Simulation summary

compound; symmetry; system; method; volume per atom [Å³/atom]
ScZnInO4; R3m; +1.5% biaxial strain in the (0001) plane; DFT (PBEsol); 12.8